Simulation summary

Within r2SCAN, trigonal TaAl₂CuN₄ (space group P3̄m1) is found to have a ρ_calc of 6.47 g/cm3, a formation energy with respect to competing phases of 102 meV atom⁻¹ and a cohesive energy of 5.91 eV per atom.
monoclinic SnIn₆Pb₁₁Te₁₂I₆ (space group Cm) was studied in r2SCAN+rVV10, where its ρ_calc equals 7.18 g/cm3, its formation energy with respect to competing phases equals 55 meV atom⁻¹ and its cohesive energy equals 3.01 eV per atom.
MgSi2B12 (space group C2/m) was studied in r2SCAN, where its ρ_calc equals 2.48 g/cm3, its formation energy with respect to competing phases equals -27 meV atom⁻¹ and its cohesive energy equals 5.82 eV per atom.
trigonal Ir₂Co (space group P3̄m1) was studied in r2SCAN, where its ρ_calc equals 18.49 g/cm3, its formation energy with respect to competing phases equals 39 meV atom⁻¹, its cohesive energy equals 6.29 eV per atom and its N(E_F) equals 0.97 per eV per atom.
Within r2SCAN, rhombohedral Al₃NiFe₃Mn (space group R3̄m) is found to have a ρ_calc of 6.18 g/cm3, a formation energy with respect to competing phases of 109 meV atom⁻¹, a cohesive energy of 4.32 eV per atom and a N(E_F) of 0.55 per eV per atom.
Within r2SCAN, Ni3Al2Ge (space group P-3m1) is found to have a ρ_calc of 7.08 g/cm3, a formation energy with respect to competing phases of 72 meV atom⁻¹, a cohesive energy of 4.64 eV per atom and a N(E_F) of 0.32 per eV per atom.
orthorhombic indium phosphate (InPO₄) (space group Pmn2₁) was studied in r2SCAN, where its ρ_calc equals 5.05 g/cm3 and its cohesive energy equals 5.08 eV per atom. In experiments on InPO4 (Cmcm), the density is 4.9 g/cm³.
Within r2SCAN, monoclinic niobium pentoxide (Nb₂O₅) (space group C2/c) is found to have a ρ_calc of 4.51 g/cm3, a formation energy with respect to competing phases of 6 meV atom⁻¹ and a cohesive energy of 6.75 eV per atom. Experimentally, it has a density of 5.29 g/cm³ (B, X-ray). Experimentally, Nb2O5 (phase not stated) has a cohesive energy of 6.79 eV per atom.
tetragonal GaRh₂Fe₃ (space group P4/mmm) was studied in r2SCAN, where its ρ_calc equals 9.54 g/cm3, its formation energy with respect to competing phases equals -4 meV atom⁻¹, its cohesive energy equals 4.99 eV per atom and its N(E_F) equals 0.33 per eV per atom.
Within r2SCAN+rVV10, NaAlP2S6 (space group C2) is found to have a ρ_calc of 2.44 g/cm3 and a cohesive energy of 3.79 eV per atom.
tetragonal ThY₄N₅ (space group I4/m) was studied in r2SCAN, where its ρ_calc equals 7.16 g/cm3, its formation energy with respect to competing phases equals 3 meV atom⁻¹, its cohesive energy equals 6.55 eV per atom and its N(E_F) equals 0.15 per eV per atom.
Within r2SCAN, hexagonal Pt₄CaB (space group P6/mmm) is found to have a ρ_calc of 14.20 g/cm3, a formation energy with respect to competing phases of 22 meV atom⁻¹, a cohesive energy of 5.88 eV per atom and a N(E_F) of 0.44 per eV per atom.
PdSe (space group P42/mmc) was studied in HSE06, where its ρ_calc equals 7.03 g/cm3 and its formation energy with respect to competing phases equals 13 meV atom⁻¹. When PdSe (P42/m) is measured, the density is 7.8 g/cm³.
Within r2SCAN, Y4N2Te3 (space group C2/m) is found to have a ρ_calc of 5.57 g/cm3 and a cohesive energy of 5.43 eV per atom.
hexagonal VHf₁₅Mg₁₅NaB₆₄ (space group P6/mmm) was studied in r2SCAN, where its ρ_calc equals 6.72 g/cm3, its cohesive energy equals 6.02 eV per atom and its N(E_F) equals 0.12 per eV per atom.
Within r2SCAN, monoclinic V₁₂Cu₅O₃₀ (space group C2/m) is found to have a ρ_calc of 4.40 g/cm3, a formation energy with respect to competing phases of 4 meV atom⁻¹, a cohesive energy of 5.65 eV per atom and a N(E_F) of 0.21 per eV per atom.
Within r2SCAN, orthorhombic RePbO₄ (space group Cmcm) is found to have a ρ_calc of 9.28 g/cm3, a formation energy with respect to competing phases of -2 meV atom⁻¹, a cohesive energy of 5.25 eV per atom and a N(E_F) of 0.21 per eV per atom.
orthorhombic niobium oxytrifluoride (NbOF₃) (space group Cmcm) was studied in r2SCAN+rVV10, where its ρ_calc equals 4.30 g/cm3 and its cohesive energy equals 5.75 eV per atom.
Within r2SCAN, LaScPd (space group Amm2) is found to have a ρ_calc of 6.41 g/cm3, a formation energy with respect to competing phases of 96 meV atom⁻¹, a cohesive energy of 4.55 eV per atom and a N(E_F) of 0.75 per eV per atom.
Within r2SCAN+rVV10, orthorhombic Sr₃TeSe₂ (space group Immm) is found to have a ρ_calc of 4.66 g/cm3, a formation energy with respect to competing phases of 22 meV atom⁻¹ and a cohesive energy of 4.54 eV per atom.
Within r2SCAN, PdGeAs (space group P213) is found to have a ρ_calc of 7.62 g/cm3, a formation energy with respect to competing phases of 134 meV atom⁻¹, a cohesive energy of 3.80 eV per atom and a N(E_F) of 0.64 per eV per atom.
Within r2SCAN, trigonal Mg₃Te₂I₂ (space group P3̄m1) is found to have a ρ_calc of 4.51 g/cm3, a formation energy with respect to competing phases of 35 meV atom⁻¹ and a cohesive energy of 2.84 eV per atom.
NaCl-type thorium monocarbide was studied in PBEsol, where its ρ_calc equals 10.92 g/cm3 and its N(E_F) equals 0.55 per eV per atom. Experiment gives it a density of 10.64 g/cm³ (X-ray density).
tetragonal GaSc₆N₆ (space group P4/nmm) was studied in r2SCAN, where its ρ_calc equals 4.39 g/cm3, its formation energy with respect to competing phases equals 70 meV atom⁻¹, its cohesive energy equals 6.22 eV per atom and its N(E_F) equals 0.09 per eV per atom.
Within r2SCAN+U+rVV10, Cu(NO3)2 (space group P-1) is found to have a ρ_calc of 2.79 g/cm3 and a formation energy with respect to competing phases of 24 meV atom⁻¹.
Within r2SCAN, orthorhombic ReBiO₄ (space group Cmcm) is found to have a ρ_calc of 9.55 g/cm3, a formation energy with respect to competing phases of -3 meV atom⁻¹ and a N(E_F) of 0.18 per eV per atom.
Within r2SCAN+rVV10, MgIn2SeS3 (space group P41) is found to have a ρ_calc of 4.46 g/cm3, a formation energy with respect to competing phases of 14 meV atom⁻¹ and a cohesive energy of 3.73 eV per atom.
Within r2SCAN, trigonal VNb₁₀TiB₂₄ (space group P3̄m1) is found to have a ρ_calc of 6.54 g/cm3, a formation energy with respect to competing phases of 8 meV atom⁻¹, a cohesive energy of 6.96 eV per atom and a N(E_F) of 0.35 per eV per atom.
tetragonal zinc germanium nitride (ZnGeN₂) (space group I4̄2d) was studied in r2SCAN, where its ρ_calc equals 6.09 g/cm3, its formation energy with respect to competing phases equals 6 meV atom⁻¹ and its cohesive energy equals 4.06 eV per atom.
tetragonal Zn₅Cu₇Ni₁₄RbTe₂ (space group P4mm) was studied in r2SCAN, where its ρ_calc equals 8.26 g/cm3, its formation energy with respect to competing phases equals 68 meV atom⁻¹, its cohesive energy equals 3.75 eV per atom and its N(E_F) equals 0.50 per eV per atom.
Within r2SCAN, CuAl2-type iron digermanide is found to have a ρ_calc of 7.77 g/cm3, a formation energy with respect to competing phases of 127 meV atom⁻¹, a cohesive energy of 4.04 eV per atom and a N(E_F) of 0.15 per eV per atom. In the lab, it shows a density of 7.7 g/cm³ (tetragonal).
monoclinic OsSi₂P₄ (space group Pc) was studied in SCAN, where its ρ_calc equals 5.44 g/cm3.